First-principles data

crystal & system & method & remark & result \\
\hline
Mo(NMe2)4 adsorbed on TiN(111), with a full layer of O in the places of the next N & coverage 1.08 per nm², intact & r2SCAN+rVV10 & an idealized termination; a bond of the surface opens & E$_{def}$,surf 1.51 eV; adsorbate contribution to the deformation energy 0.99 eV; interaction energy (E$_{int}$) of the distorted fragments, adsorbate and surface -4.10 eV; change in nonlocal dispersion energy on adsorption -0.80 eV \\
wurtzite AlN(0001) sandwiched between short-circuited Ru(0001) electrodes & 6 cation planes thick, hcp Ru strained to fit the film, abrupt single-domain model & r2SCAN+rVV10 & not checked against measurements; the film is so thin that its interfaces distort its middle; sensitive to the k-mesh & through-thickness electric field in the film (positive along P, negative against it) 1.2 MV/cm \\